Simulation summary

F-43m ZnSe containing 3.4×10²⁰ cm⁻³ of Br_Se defects (1.56% of Se sites), periodic array of neutral dopants, at the undoped r2SCAN lattice, no spin-orbit coupling by LAK on r2SCAN geometries (remark: not checked against measurements) → rms electron–impurity matrix element times supercell volume at momentum transfer 0.48 Å⁻¹, 0.94 eV from the band edge 85 eV Å³